Computed values

Co₂RuPdCu₃ in Fmm2 | r²SCAN | lattice constant a 3.714 Å | lattice constant b 3.710 Å | lattice constant c 24.91 Å | density 9.988 g/cm³ | mean distance to the nearest neighbour 2.541 Å | mean distance from Pd to its 12 nearest neighbours 2.635 Å
Pb₄Cd₃SeTe₆ in P-1, neutral tellurium antisite on the lead site (Te(Pb)) (next to 1 Se and 5 Te), 28-site supercell, all Δμ = 0 relative to the elemental phases | LDA | formation energy 1.26 eV
CaAl2Se4 in I422, (100) surface, 11.2 Å film | HSE06 | electron affinity 3.12 eV
LaY₂In₆(10-10) surface in P6/mmm, 7.4 Å thick film | PBEsol (remark: doubtful) | density of states within about 0.2 eV of the Fermi level 0.759 states/eV per atom
Mg₂RhSi in P6₃/mmc | PET-OMAD-S (machine-learned potential) | formation energy -0.56 eV/atom
InGaAlN₂P in C2 | SevenNet-l3i5 (machine-learned potential) | bulk modulus 104 GPa
Ni₂ZnSn₃Pb in Cm | PBEsol | bulk modulus 84 GPa
ZrBi(001) surface in P2₁3, 8.6 Å thick film | r²SCAN | mean distance to the nearest neighbour 2.963 Å | distance between the film's outermost nuclei 7.451 Å | shortest distance between two atoms 2.935 Å
In₂Al₅Sb₇ in I-4m2, neutral antimony-site vacancy (V(Sb)) (site 4 of 4), 28-site supercell, all Δμ = 0 relative to the elemental phases | MACE-MPA-0 (machine-learned potential) | formation energy 2.74 eV
GdCoSi₃(100) surface in I4mm, 4.0 Å thick film | PBEsol+DMFT (remark: 4f levels left out) | theoretical band gap 0.00 eV
Ba₂Ca₂MnCoN₄ in Cm | PBEsol | formation energy -0.70 eV/atom
ZnN₆ in C2, neutral nitrogen-site vacancy (V(N)) (site 8 of 8), Zn-rich limit, 42-atom supercell | HSE06 | formation energy 0.32 eV